compound  symmetry  system  theory  remark  result
rhombohedral LiSc2BiO6  R3, rhombohedral  (0001) plane strained biaxially by -2.25%  DFT (PBEsol)  -  volume 11.6 Å³/atom
orthorhombic Co2Te  Cmcm, orthorhombic  -  DFT-LDA  doubtful: it includes the strain energy of another functional's geometry  formation enthalpy -0.06 eV atom⁻¹
monoclinic Sc3AsS3  Cm, monoclinic  -  HSE06 hybrid DFT  -  photon energy at which the absorption coefficient reaches 10 μm⁻¹ 3.080 eV; spectral reflectance at 589 nm 17.11 %; real part of the complex refractive index at 589 nm 2.411; imaginary part of the refractive index at 589 nm 0.000; real part of the complex refractive index at 193 nm 1.576; imaginary part of the refractive index at 193 nm 1.545
trigonal ordered Be2ZnSe2.5Te0.5  P3m1, trigonal  -  r2SCAN meta-GGA  -  density 4.773 g/cm^3; mean NN distance 2.292 angstrom; a 3.823 angstrom; unit-cell parameter c 18.95 angstrom; ⟨d⟩ from the Be site to its 4 NNs 2.312 angstrom
Ca5Ga2P4  Cmce  at 2 GPa  DFT (PBEsol)  -  volume 24.9 Å³/atom
Mn2HgS2Te  Imm2  -  MACE-MPA-0 (machine-learned potential)  not the ground state  Voigt–Reuss–Hill shear modulus 12.78 GPa; Hill-averaged Young's modulus 34.46 GPa; Hill-averaged Poisson ratio 0.348; longitudinal sound speed in the polycrystalline material 3.243 km s⁻¹; transverse elastic wave velocity in the polycrystal 1.567 km s⁻¹; Debye temperature (elastic) 175.4 K
Cr2Co  Fd-3m  -  WC  -  density of states within about 0.2 eV of the Fermi energy 1.060 states/eV per atom
Cs3NbO2S2  Imm2  -  DFT (PBEsol)  doubtful  direction-averaged hole mass mh (harmonic mean) 2.796 m0